| formula | symmetry | theory | remark | enthalpy of mixing ΔH_mix from the Pmmm end members Sc3AlN4 and In3AlN4 [meV atom⁻¹] |
|---|---|---|---|---|
| Sc2InAlN4 | Pmmm | PBEsol0 | doubtful: it includes the strain energy of another functional's geometry | 10.20 |